PBEsol run on CuAu-ordered Ga2PAs (space group P-4m2), +1% uniaxial strain along [001] (remark: doubtful) finished: mean electronic relative permittivity = 12.34
PET-OMat-S (machine-learned potential) run on HfSnO4 (hafnium tin oxide) (space group Cmmm, #65) finished: volume = 12.7 Å³/atom